Compound; Symmetry; Method; Result
Y4RhPt3; Pmm2; r2SCAN; "elastic constant (C11) 127 GPa; elastic constant (C12) 101 GPa; elastic constant (C13) 67.4 GPa; elastic constant (C22) 137 GPa; elastic constant (C23) 110 GPa; elastic constant (C33) 165 GPa"
NbAuAl; P-6m2; r2SCAN; "reflectance (450 nm) 49 %; reflectance (550 nm) 53 %; reflectance (633 nm) 53 %; reflectance (650 nm) 53 %"
Cs2KRhH6; Fm-3m; r2SCAN; "field gradient Vzz (Cs) 0.00 ×10²¹ V/m²; field gradient Vzz (K) 0.00 ×10²¹ V/m²; field gradient Vzz (Rh) 0.00 ×10²¹ V/m²; field gradient Vzz (H) 1.08 ×10²¹ V/m²; field gradient's asymmetry (H) 0.00; quadrupole coupling size (H) 0.075 MHz"
SrPdP; P6_3/mmc; r2SCAN; "interband ε2 (3 eV) 5.0; interband ε2 (5 eV) 5.4"
La8Bi3As3; C2; r2SCAN+rVV10; net spin moment (with spin-orbit coupling) 1.10 μB per formula unit
La2P4O13; C2/c; r2SCAN; "bulk over shear modulus 1.54; longitudinal sound speed 5.35 km/s; transverse sound speed 3.16 km/s; mean sound speed 3.50 km/s; Debye temperature 427 K; minimum lattice thermal conductivity 1.1 W/(m K)"
BaCa2Bi2; P-3m1; r2SCAN+rVV10; bulk modulus 30 GPa
Sr4Pd5P5; Cmcm; r2SCAN; "electrons per atom (filled shells, Pd 4d) 9.3; band centre from the Fermi level (filled shells, Pd 4d) -3.22 eV; electrons per atom (filled shells, P 3p) 4.1; band centre from the Fermi level (filled shells, P 3p) -3.34 eV"